Simulation summary

LAK on r2SCAN geometries predicts that a Ga atom (bonded to 4 O; 3.46 Å from the defect) at an O vacancy (charge +2; the missing O was bonded to 1 In, 1 Ga and 1 Zn; nearest metals Zn at 1.9 Å, In at 2.2 Å, Ga at 2.5 Å, Ga at 3.2 Å and Ga at 3.3 Å) in amorphous InGaZnO4 of low density (4.75 g/cm³) (remark: such values missed their lab check; a learned potential made the glass) has a quadrupole coupling C_Q of ⁷¹Ga of 22.6 MHz.